Calculated properties

Ga6N2P3As [P3m1]; GGA-PBEsol; average volume per atom 17.5 Å^3/atom
Cd2Sn2AsSb3 [C2]; PET-OMAD-S (machine-learned potential); formation enthalpy -0.01 eV per atom
stannite Cu2CdGeTe4; rSCAN; theoretical minimum direct band gap 0.150 eV
YLu2Sc3Pd6 [Immm], +0.5% strain applied along the [001] axis; r2SCAN meta-GGA; average volume per atom 19.2 Å^3/atom
Ag7Au [C2/m]; GGA-PBEsol; incompressibility 126 GPa
Nd3Pt2In3 [P-62m]; GGA-PBEsol; ρ_calc 10.11 g cm⁻³; average distance from each atom to its closest neighbor 2.991 Å; lattice parameter a 7.680 Å; unit cell dimension c 3.753 Å; ⟨d_NN⟩ (Nd site, 4-fold coordination) 2.970 Å
Mn2Ag2AsS6 [C2/m], spin-paired calculation; GGA-PBEsol; lattice parameter a 6.100 Å; lattice constant b 9.543 Å; unit cell dimension c 7.079 Å; ρ_calc 4.859 g cm⁻³; average distance from each atom to its closest neighbor 2.263 Å
Cu2CdSiSe4 [I-42m]; GGA-PBEsol (remark: without LO-TO splitting); highest Γ-point phonon frequency 401 1/cm
Mn2Nb5 [I4/mmm], constrained to the Ta2Nb5 lattice; GGA-PBEsol; electronic DOS in a window of about ±0.2 eV centered on the Fermi energy 1.390 states/eV per atom; spin polarization near the Fermi level -10.37 %; largest atomic spin magnetic moment 2.641 Bohr magnetons
CoPtF6 [P-31c]; HSE06 hybrid DFT (remark: doubtful); electron effective mass 1.79 m0
Ag2AlFeCl6I2 [P1], collinear AFM, moments changing sign from one (010) plane to the next; DFT-LDA; largest atomic spin magnetic moment 3.686 Bohr magnetons
Cr2NbWN4 [P3m1]; PET-OMat-S (machine-learned potential); C44 19.90 GPa; Poisson's ratio ν_H in the Hill approximation 0.426; polycrystalline P-wave velocity 5.896 km s⁻¹; polycrystalline transverse sound velocity 2.111 km s⁻¹; Debye temperature Θ_D from the average sound velocity 315.8 K